{"formula": "diamond-cubic germanium", "sg": "Fd-3m", "case": "substitutional Pd (Pd_Ge)", "xc": "r²SCAN", "r_min(Pd–Ge), charge state q = 0 [Å]": 2.36, "distance of the Pd atom from the lattice site, charge 0 [Å]": 0.21, "r_min(Pd–Ge), charge state q = -1 [Å]": 2.36, "distance of the Pd atom from the lattice site, charge -1 [Å]": 0.13, "r_min(Pd–Ge), charge state q = -2 [Å]": 2.35, "distance of the Pd atom from the lattice site, charge -2 [Å]": 0.02}
{"formula": "alpha-germanium telluride", "case": "interstitial Pd atom (Pd_i)", "xc": "HSE06", "r_min(Pd–Ge), charge state q = 0 [Å]": 2.54}